Computed values

| crystal | case | theory | remark | ¹⁷O NMR quadrupolar coupling parameter C_Q [MHz] |
|---|---|---|---|---|
| amorphous InGaZnO4 | O atom (bonded to 1 In and 2 Zn; 2.91 Å from the defect) at an O vacancy (charge 0; the missing O was bonded to 1 In, 1 Ga and 1 Zn; nearest metals In at 1.6 Å, Ga at 1.7 Å, Zn at 2.2 Å, Zn at 3.0 Å and Ga at 3.6 Å) | HSE06 on r²SCAN geometries | such values missed their lab check; a learned potential made the glass | 5.60 |